{"compound": "amorphous InGaZnO4", "system": "Ga atom (bonded to 4 O; 3.09 Å from the defect) at an O vacancy (charge +2; the missing O was bonded to 3 In and 1 Zn; nearest metals In at 2.2 Å, Zn at 2.3 Å, In at 2.4 Å, In at 2.6 Å and Ga at 3.1 Å)", "method": "r2SCAN", "remark": "not checked against measurements; a learned potential made the glass; without the cell's charged background, about 0.2 eV higher per unit of positive charge; with the core hole its sign may differ", "initial-state contribution to the Ga 1s binding energy shift from the average over Ga atoms in the defect-free film [eV]": 0.17, "change in the atom's initial-state Ga 1s binding energy on introducing the defect [eV]": 0.36}
{"compound": "amorphous indium gallium zinc oxide with an atomic ratio of In:Ga:Zn = 1:2:1", "system": "Ga atom (bonded to 4 O; 3.56 Å from the defect) at interstitial H (charge -1; as a hydroxyl; nearest metals Zn at 2.3 Å, Ga at 2.4 Å, Zn at 2.9 Å, In at 2.9 Å and Ga at 3.0 Å)", "method": "r2SCAN", "remark": "not checked against measurements; a learned potential made the glass; metals trap two of the electrons, and in HSE06 such forms are almost never as stable as charge +1; includes a lasting rearrangement of the glass; without the cell's charged background, about 0.2 eV higher per unit of positive charge; with the core hole its sign may differ", "initial-state contribution to the Ga 1s binding energy shift from the average over Ga atoms in the defect-free film [eV]": -0.08, "change in the atom's initial-state Ga 1s binding energy on introducing the defect [eV]": 0.03}
{"compound": "Ga₂O₃ in the amorphous phase", "system": "Ga atom (bonded to 4 O; to 5 O without the defect; 3.27 Å from the defect) at an O vacancy (charge +2; the missing O was bonded to 2 Ga; nearest metals Ga at 2.4 Å, Ga at 2.7 Å, Ga at 3.0 Å, Ga at 3.3 Å and Ga at 3.5 Å)", "method": "r2SCAN", "remark": "not checked against measurements; a learned potential made the glass; without the cell's charged background, about 0.2 eV higher per unit of positive charge; with the core hole its sign may differ", "initial-state contribution to the Ga 1s binding energy shift from the average over Ga atoms in the defect-free film [eV]": 0.29, "change in the atom's initial-state Ga 1s binding energy on introducing the defect [eV]": 0.22}